Computed values

Calculations on Fe₃Rh [Fm-3m, cubic] with DFT-r2SCAN yield an average atomic basin volume of iron from Bader analysis of 11.2 Å^3 and an average atomic basin volume of rhodium from Bader analysis of 16.8 Å^3.
With r2SCAN+rVV10, we obtain for C₁₆H₈O₉Sn₃ [P-1, triclinic] an average atomic basin volume of tin from Bader analysis of 25.5 Å^3, an average atomic basin volume of hydrogen from Bader analysis of 6.5 Å^3, an average atomic basin volume of carbon from Bader analysis of 8.8 Å^3 and an average atomic basin volume of oxygen from Bader analysis of 15.2 Å^3.
Calculations on ScPd7 [Fm-3m] with DFT-r2SCAN yield an average atomic basin volume of scandium from Bader analysis of 9.8 Å^3 and an average atomic basin volume of palladium from Bader analysis of 16.1 Å^3.
With DFT-r2SCAN, we obtain for Nb4MnRu5 [C2/m] an average atomic basin volume of niobium from Bader analysis of 13.1 Å^3, an average atomic basin volume of manganese from Bader analysis of 12.7 Å^3 and an average atomic basin volume of ruthenium from Bader analysis of 17.8 Å^3.